DFT results

Ti2Ta2In [I4/mmm] by GGA-PBEsol => bulk modulus B0 140 GPa
Pb2Ti3O8 [C2/m], (100) surface by r²SCAN => ionisation energy 5.11 eV